Calculated properties

Crystal & System & Functional & Remark & Infrared intensity (per cell, field normal to the surface) [km/mol] \\
\hline
α-cristobalite SiO$_{2}$(101) surface with 4.9 single silanol groups per nm² & band of the bend of CH bonded to two C and Hf (mixed with the C-C stretch of CH bonded to two C and Hf; the highest in wavenumber of 6 such; 4 modes per cell) at the reacting site before the step O-Hf(C5H5)2Cl* + H2O → O-Hf(C5H5)2(OH)* + HCl (earlier: HfCp2Cl2 binds at O-H and loses Cl as HCl), cell covering 1.6 square nanometres & rev-vdW-DF2 & not checked against measurements & 3.1 \\
Si(100)-(2×1):H with one H bonded to each Si of every dimer & band of the bend of BH bonded to B and Si (the higher in wavenumber of 2 such; one mode per cell) at the reacting site after the step Si-H* + B2H6 → Si-B2H5* + H2, cell covering 1.2 square nanometres & r²SCAN+rVV10 & not checked against measurements; the product may have lower forms & 10 \\